Simulation summary

rhombohedral Ir₃PdBa₂O₁₂ (R-3m) by r²SCAN → Drude plasma energy ħΩ_p 1.34 eV, rms electron group velocity at EF 1.86 ×10⁵ m/s, ρ·λ 54.3 ×10⁻¹⁶ Ω m², lowest Drude plasma frequency 1.14 eV, largest principal plasma frequency 1.67 eV, ρ0λ along the best axis 37.5 ×10⁻¹⁶ Ω m²
tetragonal BeTl₂GeS₄ (I-4) by r²SCAN → mean Bader charge on thallium atoms 0.64 e, mean Bader charge on beryllium atoms 1.68 e, mean Bader charge on germanium atoms 1.39 e, mean Bader charge on sulfur atoms -1.09 e
orthorhombic CoSr₂TlO₅ (Cmc2₁) by r²SCAN+U → E_hull 37 meV per atom, ρ_calc 6.82 g/cm^3, E_form (SOC) -1.962 eV per atom
orthorhombic Al₃Rh₂NiZr₂Hf (Amm2) by r²SCAN → absolute value of the nuclear quadrupole coupling constant of zirconium 19.9 MHz, Zr NQR frequency ν_NQR (highest line) 5.71 MHz, Vzz(Ni) 2.74 ×10²¹ V/m², asymmetry parameter of the electric field gradient at Ni 0.20, absolute value of the nuclear quadrupole coupling constant of nickel 10.7 MHz, Ni NQR frequency ν_NQR (highest line) 5.40 MHz
monoclinic tin tungstate (P2/c) by r²SCAN → minimum W–O interatomic distance 1.75 angstrom, minimum Sn–O interatomic distance 2.19 angstrom
La2(CN2)NBr (Cmmm) by r²SCAN+SOC → energy separation of the spin-split valence bands 0.00 meV, valence-band linear Rashba/Dresselhaus spin-splitting coefficient 0.00 eV Å, magnitude of the conduction-band spin splitting 0.00 meV, conduction-band spin-splitting constant α 0.00 eV Å
Y2As (Cmcm) by r²SCAN+rVV10 → mean Bader charge on yttrium atoms 1.09 e, mean Bader charge on arsenic atoms -2.17 e
tetragonal Au₂Cu₅Pt (I4/mmm) by r²SCAN → mean Bader charge on platinum atoms -0.71 e, mean Bader charge on copper atoms 0.27 e, mean Bader charge on gold atoms -0.31 e
monoclinic ordered K₀.₂Na₀.₈F (C2/m) by r²SCAN → E_hull 34 meV per atom, E_coh 3.87 eV per atom, ρ_calc 2.79 g/cm^3
CuScW2O8 (P-1) by r²SCAN → bulk modulus K 115 GPa
orthorhombic Hf₂ScN₂ (Immm) by r²SCAN → mean Bader charge on scandium atoms 1.53 e, mean Bader charge on hafnium atoms 1.27 e, mean Bader charge on nitrogen atoms -2.03 e
rhombohedral In₂Pd₃Mg₂ (R-3m) by r²SCAN → mean Mg Bader volume 7.0 Å³, mean Pd Bader volume 25.6 Å³, mean In Bader volume 19.4 Å³